formula & symmetry & case & method & remark & result \\
\hline
rhombohedral Ca₃NTe & R3̄m & Br_Te defect, 1 in 7 & DFT-PBEsol & - & substitutional energy 1.0 eV \\
trigonal W₃VS₅Se₃ & P3m1 & S_Se⁰ defect (site 3 of 3), 36-atom cell & HSE06+D3(BJ) & - & net μ_spin per cell 3.001 Bohr magnetons; maximum spin magnetic moment on a single atom 1.122 Bohr magnetons \\
tetragonal intermetallic Ag₁₁AuAlSn₃ & P4/mmm & - & r²SCAN+SOC & doubtful & density of electronic states g(E) within roughly 0.4 eV on either side of the Fermi level 0.266 states/eV per atom \\
monoclinic Bi₃SbO₂S₄ & Cm & - & WC & - & formation energy per atom -0.7 eV per atom \\
monoclinic Sn₅SSe₄ & C2/m & - & MS2 & doubtful: it includes the strain energy of another functional's geometry & formation energy per atom -0.4 eV per atom \\
monoclinic Sn₂PtS₅Se & Cm & nanosheet, 1 layer & vdW-DF-C09 & doubtful & CBM depth below vacuum 4.9 eV \\
monoclinic Rb₂Ga₂As₂O & C2/m & - & DFT (r2SCAN) & - & shear modulus (VRH average) 23.22 GPa; VRH Young's modulus 56.80 GPa; Poisson's ratio νH in the Hill approximation 0.223; longitudinal sound velocity vl (polycrystalline) 3.761 km s⁻¹; vt (polycrystal) 2.245 km s⁻¹; ΘD (elastic) 254.6 K \\
La2Fe4AsPN2 & Amm2 & - & DFT-PBEsol & doubtful: it relaxed to a cell whose proportions differ from the given one's by over 8% & net spin moment 0.0 Bohr magnetons per atom \\